Calculated properties

With r²SCAN, we obtain for Co3CuAl2 [P3m1] an electronic DOS in a window of about ±0.2 eV centered on the Fermi energy of 0.470 states/eV per atom, a spin polarization near the Fermi level of -29.37 % and a largest on-site spin moment of 1.755 μ_B.